When Ta₂YLaO₈ (P2) is calculated with PBE0, the calculated Eg is 6.3 eV.
When PtCrSe₂ (P3̄m1) is calculated with MACE-MPA-0 (machine-learned potential), the volume is 19 A^3/atom.
In the lab, W (Im-3m) shows a bulk modulus of 311 GPa (293 K). We ran EAM (force field) on W (Fm-3m) (remark: doubtful: the cell is unstable against strain in DFT) and found that its incompressibility is 594 GPa.
We ran CHGNet 0.3.0+D3(BJ) (machine-learned potential) on zinc-blende SiGe (F-43m) (at 2 GPa) and found that its volume is 21 A^3/atom.